DFT results

compound & space group & system & functional & remark & result \\
\hline
black P & - & electrons in the conduction band & HSE06+SOC & - & maximum power factor per unit relaxation time (PF/τ) at 300 K 12 ×10¹⁰ W/(m K² s); maximum power factor per unit relaxation time (PF/τ) at 600 K 39 ×10¹⁰ W/(m K² s); maximum power factor per unit relaxation time (PF/τ) at 900 K 72 ×10¹⁰ W/(m K² s) \\
CsGeTaS$_5$ & P$\bar{1}$ & electrons in the conduction band & HSE06+SOC & - & maximum power factor per unit relaxation time (PF/τ) at 300 K 9.8 ×10¹⁰ W/(m K² s); maximum power factor per unit relaxation time (PF/τ) at 600 K 20 ×10¹⁰ W/(m K² s); maximum power factor per unit relaxation time (PF/τ) at 900 K 27 ×10¹⁰ W/(m K² s) \\
perovskite KZnF$_3$ & - & hole transport & r2SCAN+SOC & - & maximum power factor per unit relaxation time (PF/τ) at 300 K 38 ×10¹⁰ W/(m K² s); maximum power factor per unit relaxation time (PF/τ) at 600 K 69 ×10¹⁰ W/(m K² s); maximum power factor per unit relaxation time (PF/τ) at 900 K 92 ×10¹⁰ W/(m K² s) \\
BaMg$_2$Bi$_2$ & P$\bar{3}$m1 & electrons in the conduction band & r2SCAN+SOC & The undoped crystal's own electrons and holes change the coefficient by 10 μV/K or more up to 10¹⁸ per cm³ at 600 K and up to 10¹⁹ at 900 K, and the second set's often at heavier doping and lower temperature too. Those values hang on the gap, and on giving electrons and holes the same relaxation time. r2SCAN usually makes a gap too narrow. HSE06 gives these bands a gap of 0.50 eV & maximum power factor per unit relaxation time (PF/τ) at 300 K 17 ×10¹⁰ W/(m K² s); maximum power factor per unit relaxation time (PF/τ) at 600 K 45 ×10¹⁰ W/(m K² s); maximum power factor per unit relaxation time (PF/τ) at 900 K 74 ×10¹⁰ W/(m K² s) \\
Cs$_2$SiSe$_4$ & C2/m & electrons in the conduction band & HSE06+SOC & - & maximum power factor per unit relaxation time (PF/τ) at 300 K 5.8 ×10¹⁰ W/(m K² s); maximum power factor per unit relaxation time (PF/τ) at 600 K 8.0 ×10¹⁰ W/(m K² s); maximum power factor per unit relaxation time (PF/τ) at 900 K 7.5 ×10¹⁰ W/(m K² s) \\
Ga$_2$GeS & I$\bar{4}$2d & electrons in the conduction band & r2SCAN+SOC & - & (PF/τ)_max (300 K, abs(S) ≥ 100 μV/K) 1.2 ×10¹⁰ W/(m K² s); (PF/τ)_max (600 K, abs(S) ≥ 100 μV/K) 37 ×10¹⁰ W/(m K² s) \\
AgAuAl$_2$O$_4$ & P$\bar{6}$m2 & electrons in the conduction band & r2SCAN+SOC & The undoped crystal's own electrons and holes change the coefficient by 10 μV/K or more up to 10¹⁸ per cm³ at 600 K and up to 10¹⁹ at 900 K, and the second set's often at heavier doping and lower temperature too. Those values hang on the gap, and on giving electrons and holes the same relaxation time. r2SCAN usually makes a gap too narrow. HSE06 gives these bands a gap of 1.36 eV & maximum power factor per unit relaxation time (PF/τ) at 300 K 4.5 ×10¹⁰ W/(m K² s); maximum power factor per unit relaxation time (PF/τ) at 600 K 12 ×10¹⁰ W/(m K² s); maximum power factor per unit relaxation time (PF/τ) at 900 K 19 ×10¹⁰ W/(m K² s) \\
K2PtCl4 & P4/mmm, No. 123 & n-type conduction & r2SCAN+SOC & - & maximum power factor per unit relaxation time (PF/τ) at 300 K 7.6 ×10¹⁰ W/(m K² s); maximum power factor per unit relaxation time (PF/τ) at 600 K 20 ×10¹⁰ W/(m K² s); maximum power factor per unit relaxation time (PF/τ) at 900 K 30 ×10¹⁰ W/(m K² s) \\